DFT results

monoclinic V$_{2}$Ni$_{2}$O$_{7}$ (C2/c, monoclinic)
functional: r2SCAN+U
formation energy per atom: -1.95 eV/atom

Sc2Ta2N (P-1)
functional: r2SCAN
formation energy per atom: -0.81 eV/atom

orthorhombic Ni$_{5}$B$_{3}$ (Cmcm, orthorhombic)
functional: r2SCAN
formation energy per atom: -0.28 eV/atom

orthorhombic GaZnGeN$_{3}$ (Pna2$_{1}$, orthorhombic)
functional: r2SCAN
formation energy per atom: -0.44 eV/atom

orthorhombic Sn$_{2}$PbHg$_{3}$NaK$_{5}$ (Ama2, orthorhombic)
functional: r2SCAN+rVV10
formation energy per atom: -0.29 eV/atom

tetragonal InCo$_{6}$N$_{3}$ (P4mm, tetragonal)
functional: r2SCAN
formation energy per atom: 0.08 eV/atom

monoclinic VSCl (Cc, monoclinic)
functional: r2SCAN+rVV10
formation energy per atom: -1.45 eV/atom

monoclinic Mo$_{7}$Si$_{3}$ (P2/m, monoclinic)
functional: r2SCAN
formation energy per atom: -0.18 eV/atom